When stannite Cu<sub>2</sub>HgGeS<sub>4</sub> (space group I-42m, no. 121) is calculated with r2SCAN+rVV10, averaged at 300 K, the average effective mass of holes is 0.79 mₑ.
We ran r2SCAN+rVV10, averaged at 300 K on NaNbS2 (space group R3m) and found that its average effective mass of holes is 0.66 mₑ.
We ran r2SCAN, averaged at 300 K on triclinic CaGe<sub>2</sub>O<sub>5</sub> and found that its average effective mass of holes is 3.51 mₑ.
When CdCN2 (space group R-3m) is calculated with a calculation of effective masses (r2SCAN on HSE06's structure, without spin-orbit coupling), the average effective mass of holes is 0.85 mₑ, the electron DOS mass is 0.70 mₑ, the m*<sub>e</sub> along the lightest axis is 0.67 mₑ, the heaviest principal electron mass is 0.76 mₑ, the vertical energy gap from the conduction band edge to the next band up is 4.06 eV and the hole DOS mass is 5.07 mₑ.